Simulation summary

DFT (r2SCAN) run on Be₂H₂Zr (P3̄m1) finished: D_calc = 4.41 g cm⁻³, energy above the convex hull of competing phases = 96 meV/atom, energy of cohesion = 3.91 eV per atom, DOS(EF) = 0.04 per eV per atom
r2SCAN+rVV10 run on AgCl₃Cs₄ (P4/mmm) finished: D_calc = 4.34 g cm⁻³, energy above the convex hull of competing phases = 55 meV/atom, energy of cohesion = 2.98 eV per atom
DFT (r2SCAN) run on PtTl2 (I4/mcm) finished: D_calc = 14.81 g cm⁻³, energy above the convex hull of competing phases = 17 meV/atom, energy of cohesion = 3.38 eV per atom, DOS(EF) = 0.33 per eV per atom
r2SCAN+rVV10 run on MoS₄Ta (P3m1) finished: D_calc = 5.95 g cm⁻³, energy above the convex hull of competing phases = 40 meV/atom, energy of cohesion = 5.47 eV per atom, DOS(EF) = 0.20 per eV per atom
r2SCAN+rVV10 run on Nd₂Sb₃Te (P4mm) finished: D_calc = 7.35 g cm⁻³, energy above the convex hull of competing phases = 87 meV/atom, DOS(EF) = 0.51 per eV per atom
r2SCAN+D4 run on AsPS₃ (C2) finished: D_calc = 2.81 g cm⁻³, energy above the convex hull of competing phases = 50 meV/atom
r2SCAN+rVV10 run on LaO₄V (P2₁/c) finished: D_calc = 5.11 g cm⁻³, energy above the convex hull of competing phases = -168 meV/atom, energy of cohesion = 6.74 eV per atom
DFT (PBEsol) run on AlLi₂Sb (F4̄3m) finished: D_calc = 3.38 g cm⁻³, DOS(EF) = 0.31 per eV per atom